Computed values

DFT (r2SCAN) gives the magnesium gallium oxide Mg2Ga2O3 in No. 10 a net magnetization of 0.00 Bohr magnetons per atom.
DFT (r2SCAN) gives Nb15Al3Sn2 intermetallic in No. 84 a mass per unit volume of 7.92 g/cm³, an energy above the convex hull of competing phases of 22 meV atom⁻¹, an atomization energy per atom of 5.91 eV atom⁻¹ and a DOS at E_F of 1.27 per eV per atom.
r²SCAN+rVV10 predicts that the tantalum tungsten sulfide TaWS5 in No. 7 (spin-restricted) has a V/N of 19.2 Å³ per atom.
r²SCAN+rVV10 gives the copper nickel sulfide Cu2Ni3S4 in No. 150 a V/N of 14.1 Å³ per atom.
r²SCAN+DMFT at 600 K predicts that LiMoSiO4 in No. 62 (double counting: following, bands: r2scan, kelvin: 600) has a minimum of the magnetic-ion character at the VBM and at the CBM (DMFT, 0 if gapless or if the gap is set by a wide band) of 85 %.
DFT (r2SCAN) gives the scandium molybdenum nitride Sc2MoN in No. 166 a formation energy of -0.82 eV atom⁻¹.
DFT (r2SCAN) gives the nickel germanide NiGe3 in No. 62 a theoretical band gap E_g of 0.00 eV.
AFQMC on cohesion (with the RPA's size correction) gives the magnesium beryllium telluride MgBeTe2 in No. 122 an auxiliary-field QMC cohesive energy E_coh of 3.23 eV atom⁻¹ and a relative correlation contribution to the cohesive energy of 34 %.
DFT-PBEsol predicts that the technetium manganese carbide TcMn2C in No. 62 has a formation energy of -0.08 eV atom⁻¹.
DFT (r2SCAN) predicts that the titanium rhenium oxide TiReO4 in No. 109 has a V/N of 10.7 Å³ per atom.
DFT (r2SCAN) predicts that the lithium niobium iron phosphide LiNbFe2P2 in No. 11 has a net magnetization of 0.06 Bohr magnetons per atom.
DFT (r2SCAN) gives Pt2Al3Si in P4/nmm a formation energy of -0.86 eV atom⁻¹.